Computed values

## Zr solute at the Σ13 (431)/[-111] symmetrical tilt grain boundary of fcc Cu, solute coverage of one atom per 0.98 nm²
GGA-PBEsol results
remark: the same calculation in r2SCAN missed its lab check
minimum segregation energy over all sites, relative to a substitutional site in bulk Cu (negative if bound): -1.39 eV

## zinc segregated at the Cu(001)∥TiN(001) coincidence interface, substituting for Cu 3.3 Å from the interface plane, one solute atom per 0.83 nm², matched at 13:9 surface cells, rotated by 33.7°, TiN strained by 1.5% and 1.5%
r2SCAN meta-GGA results
remark: not checked against measurements; an idealized interface, with no sites tried inside the TiN
segregation energy relative to a substitutional site in bulk Cu (negative = favorable segregation): -0.04 eV